Calculated properties

Sn(PO4)F (Pnma, No. 62) was studied in r²SCAN, where its hole mass (along b) equals 1.9 m_e, its hole mass (along c) equals 17 m_e and its hole mass (along a) equals 25 m_e.

LaPuCl6 (P-6) was studied in r²SCAN+rVV10, where its magnetisation equals 0.28 T.